Computed values

CrO2 (100) deposited on Y2O3 (110) / r²SCAN+rVV10 (remark: this method failed a lab check: work of separation) / work per unit area to separate the interface into two free surfaces 1.29 J/m^2
TaMoN (001) deposited on TaN (10-10) [P-6m2] / r²SCAN+rVV10 / work per unit area to separate the interface into two free surfaces 1.55 J/m^2 / shortest interatomic distance across the interface 2.42 Å / CPD -2.73 eV
Cmc21 SrBi2Ta2O9(100) on P21/m HfSe3(001), fit 2 / r²SCAN+rVV10 / work per unit area to separate the interface into two free surfaces 0.286 J/m^2 / shortest interatomic distance across the interface 3.04 Å / interfacial dipole shift 0.529 eV
KPrS2 (10-14) deposited on hexagonal BN (0001) / r²SCAN+rVV10 / work per unit area to separate the interface into two free surfaces 0.302 J/m^2 / shortest interatomic distance across the interface 3.45 Å / interfacial dipole shift 0.221 eV
CaSO4 (001) deposited on hexagonal MoTe2 (0001), lattice match 2 / r²SCAN+rVV10 / work per unit area to separate the interface into two free surfaces 0.260 J/m^2 / shortest interatomic distance across the interface 3.20 Å / interfacial dipole shift 0.0289 eV
NbP (101) deposited on Pt2B (0001) / r²SCAN+rVV10 / work per unit area to separate the interface into two free surfaces 3.62 J/m^2 / shortest interatomic distance across the interface 2.31 Å / CPD -0.949 eV
Pm-3n Nb3Pt(111) on P42/nmc HfO2(101), fit 2 / r²SCAN+rVV10 (remark: this method failed a lab check: work of separation) / work per unit area to separate the interface into two free surfaces 2.44 J/m^2
Au (111) deposited on CuGaO2 (11-20), lattice match 3 / r²SCAN+rVV10 (remark: this method failed a lab check: work of separation) / work per unit area to separate the interface into two free surfaces 1.25 J/m^2
Mg3Sb2 (0001) deposited on Pd3P2S8 (0001) / r²SCAN+rVV10 / work per unit area to separate the interface into two free surfaces 0.209 J/m^2 / shortest interatomic distance across the interface 2.57 Å / interfacial dipole shift -1.36 eV
Zr5Al3C (10-10) deposited on CuS2 (110) / r²SCAN+rVV10 / work per unit area to separate the interface into two free surfaces 4.14 J/m^2 / shortest interatomic distance across the interface 2.29 Å / CPD -0.757 eV
BaMoO4 (112) deposited on Bi2Se3 (0001) / r²SCAN+rVV10 / work per unit area to separate the interface into two free surfaces 0.395 J/m^2 / shortest interatomic distance across the interface 2.31 Å / interfacial dipole shift -0.345 eV
Zr (10-10) deposited on MgCN2 (01-12) / r²SCAN+rVV10 (remark: this method failed a lab check: work of separation) / work per unit area to separate the interface into two free surfaces 2.16 J/m^2